Calculated properties

* Si: silicon with 2 Pd and 1 H added, in charge state +1, structure a65205: PBEsol energy relative to the starting structure -0.77 eV